Simulation summary

- Ti4SnS10 (space group C2/m), +3.6% biaxial strain in the (001) plane: B3LYP calculated energy gap 1.37 eV
- Mn2Pt3Al (space group P4mm): optB88-vdW calculated energy gap 0.00 eV